Simulation summary

| Compound | Space group | Functional | Result |
|---|---|---|---|
| HfCoPdGa | F-43m | DFT (r2SCAN) | absorption of a small sphere in water (400 to 700 nm) 13 μm²/μm³; absorption of a small sphere in water (700 to 1350 nm) 5.6 μm²/μm³ |
| Sr6Bi3O | Cmc21 | r²SCAN+rVV10 | bulk modulus 27 GPa |
| Mg6MnVO8 | P4/mmm | r²SCAN + SOC | orbital moments (spins along [110], V) -0.024 μB; orbital moments (spins along c, V) -0.022 μB |
| LaSc2Zn6 | P6/mmm | DFT (r2SCAN) | energy of formation -0.34 eV per atom |